Computed values

Calculations on a gallium substitutional on indium next to a vacancy on the indium sublattice in bixbyite In₂O₃ (charge 0, spin 1/2, on the In site with 6 O at a mean 2.19 Å and the In site with 6 O at a mean 2.19 Å, about C1 symmetry, nucleus: In with 6 O at 2.10 to 2.47 Å, 3.33 Å from the atom with the most spin) with r2SCAN on HSE06 geometries (remark: the isotropic part lacks core polarization) yield a ¹¹⁵In isotropic hyperfine constant of -33.7 MHz and an axial component of the ¹¹⁵In hyperfine tensor, (A∥ − a_iso)/2 of 0.51 MHz.

With r2SCAN on HSE06 geometries, we obtain for Sn on In's site next to a vacancy of In in InGaZnO4 in P2/m (Ga and Zn ordered in rows, charge -1, spin 1/2, on the In site with 6 O at a mean 2.19 Å and the In site with 6 O at a mean 2.19 Å, about C1 symmetry, nucleus: In with 6 O at 2.09 to 2.27 Å, 2.23 Å from the atom with the most spin) (remark: the isotropic part lacks core polarization) a ¹¹⁵In isotropic hyperfine constant of -78.5 MHz and an axial component of the ¹¹⁵In hyperfine tensor, (A∥ − a_iso)/2 of -2.41 MHz.

With hybrid DFT (HSE06), we obtain for In on Si's site next to a vacancy of Si in diamond cubic Si in Fd-3m (charge 0, spin 1/2, about C2h symmetry, nucleus: In with 6 Si at 2.85 to 2.87 Å, part of the defect, 2.85 Å from the atom with the most spin) (remark: sensitive to the k-mesh; the isotropic part lacks core polarization) a ¹¹⁵In isotropic hyperfine constant of -379 MHz and an axial component of the ¹¹⁵In hyperfine tensor, (A∥ − a_iso)/2 of -4.40 MHz.

Calculations on the phosphorus self-interstitial in zincblende InP (charge +2, spin 1/2, about C3v symmetry, nucleus: In with 5 P at 2.50 to 2.91 Å, 2.91 Å from the atom with the most spin, mean of 3 alike) with r2SCAN on HSE06 geometries (remark: this charge is never the stable one; the isotropic part lacks core polarization; in a test radical the isotropic part was over 25% off the all-electron value) yield a ¹¹⁵In isotropic hyperfine constant of 93.6 MHz and an axial component of the ¹¹⁵In hyperfine tensor, (A∥ − a_iso)/2 of -1.80 MHz.

With hybrid DFT (HSE06), we obtain for an indium substitutional on hafnium next to a vacancy on the oxygen sublattice in baddeleyite-type HfO₂ (charge 0, spin 1/2, on the O site with 3 Hf at a mean 2.08 Å, about C1 symmetry, nucleus: In with 5 O at 2.12 to 2.32 Å, part of the defect and with the most spin) (remark: this charge is never the stable one; the isotropic part lacks core polarization) a ¹¹⁵In isotropic hyperfine constant of 2938 MHz and an axial component of the ¹¹⁵In hyperfine tensor, (A∥ − a_iso)/2 of 73.1 MHz.